Computed values

Crystal	Space group	Case	Functional	Remark	Result
ordered Mg0.2Zn0.8S0.6Se0.4	R3m, #160	-	GGA-PBE	-	B_0 62 GPa
ordered MgS0.5Se0.5 (11-20)	P3m1, #156	12.5 Å thick layer	PW91	-	calculated min. direct gap 2.987 eV
AuAgO	Cmme, #67	neutral Ag monovacancy, vs. pure elements, 24 atoms/cell	PBE+D3(BJ)	doubtful: it includes the strain energy of another functional's geometry	E_form 0.3 eV
HfTi3CN3	P4/mmm, #123	neutral Hf monovacancy, vs. pure elements, 32 atoms/cell	GGA-PBE	-	E_form 5.0 eV
NiLiOS	R3m, #160	-	GGA-PBEsol	-	formation energy from the elements -1.0 eV atom⁻¹
Cu2AgNi (10-10)	P-3m1, #164	4.6 Å thick layer	MACE-MPA-0 (machine-learned potential)	-	surface energy per unit area 1.0 J/m²
BiFe4V4Sb3	P-43m, #215	-	GGA-PBEsol	-	shear sound speed (polycrystalline) 2.503 km s⁻¹; Debye characteristic temperature from elastic data 333.6 K
ZrSn3S8	R-3m	-	LAK	doubtful: it includes the strain energy of another functional's geometry	formation energy from the elements -0.8 eV atom⁻¹
NiCo2Fe3	P4/mmm, #123	-	PW91	-	mean density of states in a window of roughly ±0.4 eV centred on E_F 0.930 states/eV per atom; near-E_F spin polarization -67.72 %; highest spin magnetic moment among all atomic sites 2.858 Bohr magnetons
CoVB2 (100)	I-4m2, #119	7.4 Å thick layer	vdW-DF-cx	doubtful: it includes the strain energy of another functional's geometry	surface energy per unit area 4.2 J/m²
ordered Hf0.25Zr0.5Ti0.25O2	Cmmm, #65	neutral O monovacancy (next to 1 Ti and 2 Zr), supercell of 24 atoms	GGA-PBEsol	-	calculated width of the largest electronic gap close to E_F 2.564 eV; calculated occupied-unoccupied gap 0.051 eV
NiCoV2Si2	R3m, #160	neutral Ni monovacancy, supercell of 24 atoms	LAK	-	net μ_spin per cell 0.006 Bohr magnetons; highest spin magnetic moment among all atomic sites 0.140 Bohr magnetons
barium chloride (BaCl2)	-	(10-10)-oriented slab, thickness of about 14 Å, with substitution of the outermost Cl by Br	HSE06@PBE	-	calculated min. direct gap 5.797 eV
V2YLaO8 (100)	I-4m2, #119	3.6 Å thick layer	GGA-PBEsol	-	ionization potential 6.9 eV
Ta2ZrC3	Immm, #71	neutral Zr monovacancy, vs. pure elements, 30 atoms/cell	PET-OMAD-S (machine-learned potential)	-	E_form 5.9 eV
CdTiPAs	R3m	neutral Ti vacancy, under +1% of biaxial strain in the (0001) plane (on the ordered crystal's own axes), 32-atom cell	GGA-PBEsol	-	mean outward displacement of first-shell atoms from the defect site -0.619 angstrom; greatest distance moved by any host atom 1.985 angstrom